Computed values

compound; case; functional; remark; result
gaseous ReO3H⁻; doublet, anion of: hydridotrioxorhenium; ωB97X-D3(BJ); -; "maximum Hirshfeld spin population ρ_s(O) 0.33; Hirshfeld N_α − N_β for the H atom 0.01"
gaseous SO2F2⁺; doublet, cation of: sulfuryl fluoride; ωB97X-D3(BJ); -; "maximum Hirshfeld spin population ρ_s(O) 0.61; spin population (Hirshfeld) of each fluorine atom 0.01"
gaseous ReO3F⁻; doublet, anion of: fluorotrioxorhenium; ωB97X-D3(BJ); -; "maximum Hirshfeld spin population ρ_s(O) 0.10; Hirshfeld N_α − N_β for the F atom 0.07"
gaseous MoO2Cl(NEt2)⁺; doublet, cation of: chloro(diethylamido)dioxomolybdenum; ωB97X-D3(BJ); the ion is at best metastable; "maximum Hirshfeld spin population ρ_s(O) 0.06; Hirshfeld N_α − N_β for the Cl atom 0.01; sum of Hirshfeld atomic spin populations over the diethylamido ligand 0.93"